At the r2SCAN+rVV10 level, a free-standing θ-Al₂O₃(010) slab (C2/m) with 10 cation layers (indices in the a, b, c = 11.8, 2.9, 5.6 Å setting, adsorbate-free) (remark: not checked against measurements) shows a surface stress f along the 5.61 Å cell axis (f > 0 for tension) of -1.80 N/m, a τ⊥ (surface stress normal to the 5.61 Å cell edge, tension positive) of 0.42 N/m and a surface shear stress magnitude along the 5.61 Å cell vector of 0.62 N/m.
At the r2SCAN+rVV10 level, the reaction MoCl5 → MoCl4* + Cl* at a full inhibitor layer of thiophene (bound by thiophene → C4H4S*; 2.7 per nm²), less one molecule per cell, on clean W(110) (surface cell area 1.48 nm²) shows a q_Bader of the reacting Mo atom at the transition state of 1.22 e and a q_Bader of the reacting Cl atom at the transition state of -0.58 e.
According to rev-vdW-DF2, the reaction Cu(acac)2* → Cu(acac)* + acac* on Al-terminated θ-CuAl2(001) precovered with 21.9 Cu per nm² (1.83 nm² cell, acac: acetylacetonate) (remark: this method missed its lab check on clean surfaces' barriers; the barrier may be far too high, as the path may not begin at the reactant's lowest pose; the surface itself rearranges; counts from the reactant's rearranged layer; the layer is metastable) has a transition-state energy relative to the gas-phase reactant of -3.08 eV.
According to PBEsol, rutile TiO2 with 2 Al for Ti and 1 O vacancy in 16 formula units (lowest arrangement found, (001) film at -1% biaxial strain, space group Cm, the ideal rutile cell's axes a ≤ b, single domain at 0 K and fixed strain) (remark: the same calculation in r2SCAN+rVV10 missed its lab check; the rutile cell can't hold a distortion that may lower it; a very soft mode makes the permittivity uncertain normal to the film; functionals disagree on whether it's polar; the cell is polar, so this may be a frozen ferroelectric's response; undoped rutile TiO2 comes out much too soft) has a directionally averaged static relative permittivity εr of 311, a static dielectric constant εs normal to the film plane of 740, a zero-frequency relative permittivity along a of 98.9, a b-axis static dielectric constant of 98.9 and a zero-frequency relative permittivity for E ∥ c of 740.